DFT results

ZrNiP₂ (P4/nmm) | r2SCAN meta-GGA | a-axis plasma energy: 4.5 eV | ħω_p,c: 2.2 eV
ScNi (Pm3̄m) | r2SCAN meta-GGA | unscreened plasma energy ħω_pl: 6.6 eV | RMS Fermi speed: 0.63 ×10⁶ m/s | sum of the spin-up and spin-down DOS at the Fermi energy: 0.65 per eV per atom | electron-phonon coupling parameter λep: 0.27 | electron–phonon transport coupling constant λtr: 0.32 | phonon energy at 50% of the integrated transport EPC strength λtr: 14 meV
ThNi₂H₂ (P6/mmm) | PBEsol with spin–orbit coupling | unscreened plasma energy ħω_pl: 5.1 eV | RMS Fermi speed: 0.49 ×10⁶ m/s | sum of the spin-up and spin-down DOS at the Fermi energy: 0.45 per eV per atom | electron-phonon coupling parameter λep: 0.46 | electron–phonon transport coupling constant λtr: 0.45 | phonon energy at 50% of the integrated transport EPC strength λtr: 12 meV
Sc2PdAl8 (P4/mmm) | r2SCAN meta-GGA | unscreened plasma energy ħω_pl: 4.9 eV | RMS Fermi speed: 0.74 ×10⁶ m/s | sum of the spin-up and spin-down DOS at the Fermi energy: 0.29 per eV per atom | electron-phonon coupling parameter λep: 0.25 | electron–phonon transport coupling constant λtr: 0.26 | phonon energy at 50% of the integrated transport EPC strength λtr: 27 meV
Sc₃NiPt₂In₃ (P6̄2m) | r2SCAN meta-GGA | a-axis plasma energy: 3.1 eV | ħω_p,c: 5.3 eV
YZnGe (P6₃/mmc) | r2SCAN meta-GGA | unscreened plasma energy ħω_pl: 2.7 eV | RMS Fermi speed: 0.57 ×10⁶ m/s | electron–phonon coupling-weighted log-average phonon energy ħω_log: 15 meV | Allen–Dynes root-mean-square phonon frequency ω2: 17 meV | electron-phonon coupling constant λ times mean square phonon energy: 56 meV² | phonon energy at which the cumulative electron-phonon coupling λ(ω) reaches half its total: 15 meV
Ir₂ZnAl (P4/mmm) | r2SCAN meta-GGA | unscreened plasma energy ħω_pl: 6.9 eV | RMS Fermi speed: 1.07 ×10⁶ m/s | electron–phonon coupling-weighted log-average phonon energy ħω_log: 16 meV | Allen–Dynes root-mean-square phonon frequency ω2: 22 meV | electron-phonon coupling constant λ times mean square phonon energy: 58 meV² | phonon energy at which the cumulative electron-phonon coupling λ(ω) reaches half its total: 15 meV
Y₃Mg₃CuZn₂ (P6̄2m) | r2SCAN meta-GGA | unscreened plasma energy ħω_pl: 3.7 eV | RMS Fermi speed: 0.38 ×10⁶ m/s | sum of the spin-up and spin-down DOS at the Fermi energy: 0.78 per eV per atom | electron-phonon coupling parameter λep: 0.46 | electron–phonon transport coupling constant λtr: 0.51 | phonon energy at 50% of the integrated transport EPC strength λtr: 13 meV
SrMg2Au (Cmcm) | PBEsol with spin–orbit coupling | unscreened plasma energy ħω_pl: 3.7 eV | RMS Fermi speed: 0.48 ×10⁶ m/s | sum of the spin-up and spin-down DOS at the Fermi energy: 0.57 per eV per atom | electron-phonon coupling parameter λep: 0.29 | electron–phonon transport coupling constant λtr: 0.29 | phonon energy at 50% of the integrated transport EPC strength λtr: 12 meV
HfTi7N8 (Fm-3m) | r2SCAN meta-GGA | unscreened plasma energy ħω_pl: 7.0 eV | RMS Fermi speed: 0.67 ×10⁶ m/s | sum of the spin-up and spin-down DOS at the Fermi energy: 0.41 per eV per atom | electron-phonon coupling parameter λep: 0.81 | electron–phonon transport coupling constant λtr: 1.05 | phonon energy at 50% of the integrated transport EPC strength λtr: 27 meV
Sc3PtZn2 (P-3m1) | PBEsol with spin–orbit coupling | a-axis plasma energy: 3.9 eV | ħω_p,c: 3.1 eV
La₃Mg₃In₈ (Immm) | r2SCAN meta-GGA | a-axis plasma energy: 3.0 eV | plasma frequency along the b axis: 3.4 eV | ħω_p,c: 2.5 eV
CoNi₃Si₈ (Pm3̄m) | r2SCAN meta-GGA | unscreened plasma energy ħω_pl: 4.8 eV | RMS Fermi speed: 0.91 ×10⁶ m/s | sum of the spin-up and spin-down DOS at the Fermi energy: 0.13 per eV per atom | electron-phonon coupling parameter λep: 0.16 | electron–phonon transport coupling constant λtr: 0.17 | phonon energy at 50% of the integrated transport EPC strength λtr: 31 meV
TiPd5Ge (P4/mmm) | r2SCAN meta-GGA | a-axis plasma energy: 2.7 eV | ħω_p,c: 2.6 eV
Pd₅Au₂In (I4/mmm) | PBEsol with spin–orbit coupling | a-axis plasma energy: 4.1 eV | ħω_p,c: 2.9 eV
FeSi-type TcSi | r2SCAN meta-GGA | unscreened plasma energy ħω_pl: 3.2 eV | RMS Fermi speed: 0.28 ×10⁶ m/s | electron–phonon coupling-weighted log-average phonon energy ħω_log: 21 meV | Allen–Dynes root-mean-square phonon frequency ω2: 25 meV | electron-phonon coupling constant λ times mean square phonon energy: 370 meV² | phonon energy at which the cumulative electron-phonon coupling λ(ω) reaches half its total: 21 meV
Nb₂Ni (I4/mcm) | r2SCAN meta-GGA | unscreened plasma energy ħω_pl: 3.9 eV | RMS Fermi speed: 0.28 ×10⁶ m/s | electron–phonon coupling-weighted log-average phonon energy ħω_log: 17 meV | Allen–Dynes root-mean-square phonon frequency ω2: 20 meV | electron-phonon coupling constant λ times mean square phonon energy: 290 meV² | phonon energy at which the cumulative electron-phonon coupling λ(ω) reaches half its total: 18 meV
La₃Al (Pm3̄m) | r2SCAN meta-GGA | unscreened plasma energy ħω_pl: 4.2 eV | RMS Fermi speed: 0.35 ×10⁶ m/s | electron–phonon coupling-weighted log-average phonon energy ħω_log: 6.3 meV | Allen–Dynes root-mean-square phonon frequency ω2: 7.8 meV | electron-phonon coupling constant λ times mean square phonon energy: 180 meV² | phonon energy at which the cumulative electron-phonon coupling λ(ω) reaches half its total: 6.0 meV
Ir₂HfAl (I4/mmm) | r2SCAN meta-GGA | a-axis plasma energy: 1.3 eV | ħω_p,c: 9.0 eV
La₅B₂N₆ (C2/m) | r2SCAN meta-GGA | unscreened plasma energy ħω_pl: 1.9 eV | RMS Fermi speed: 0.49 ×10⁶ m/s | sum of the spin-up and spin-down DOS at the Fermi energy: 0.09 per eV per atom | electron-phonon coupling parameter λep: 0.24 | electron–phonon transport coupling constant λtr: 0.21 | phonon energy at 50% of the integrated transport EPC strength λtr: 28 meV
Zr3Cu4Ge2 (P-62m) | r2SCAN meta-GGA | unscreened plasma energy ħω_pl: 2.1 eV | RMS Fermi speed: 0.27 ×10⁶ m/s | electron–phonon coupling-weighted log-average phonon energy ħω_log: 17 meV | Allen–Dynes root-mean-square phonon frequency ω2: 20 meV | electron-phonon coupling constant λ times mean square phonon energy: 110 meV² | phonon energy at which the cumulative electron-phonon coupling λ(ω) reaches half its total: 18 meV
LaGa₂Al₂ (I4/mmm) | r2SCAN meta-GGA | unscreened plasma energy ħω_pl: 5.3 eV | RMS Fermi speed: 0.71 ×10⁶ m/s | electron–phonon coupling-weighted log-average phonon energy ħω_log: 15 meV | Allen–Dynes root-mean-square phonon frequency ω2: 20 meV | electron-phonon coupling constant λ times mean square phonon energy: 190 meV² | phonon energy at which the cumulative electron-phonon coupling λ(ω) reaches half its total: 14 meV
Sr₃Rh₈B₆ (Fmmm) | r2SCAN meta-GGA | unscreened plasma energy ħω_pl: 3.3 eV | RMS Fermi speed: 0.47 ×10⁶ m/s | sum of the spin-up and spin-down DOS at the Fermi energy: 0.27 per eV per atom | electron-phonon coupling parameter λep: 0.28 | electron–phonon transport coupling constant λtr: 0.26 | phonon energy at 50% of the integrated transport EPC strength λtr: 22 meV
Lu₂Cu₂In (P4/mbm) | r2SCAN meta-GGA | a-axis plasma energy: 3.6 eV | ħω_p,c: 5.8 eV